Simulation summary

crystal, symmetry, case, functional, result
orthorhombic ordered Ge0.5Si0.5O2, "Cmmm, orthorhombic", (001) plane strained biaxially by +2%, rigid-ion Morse (force field), volume per atom 9.1 A^3/atom
Zn8S5Se3, P3m1, -2% uniaxial strain along [1-100], HSE06@PBE, calculated minimum direct energy gap 2.412 eV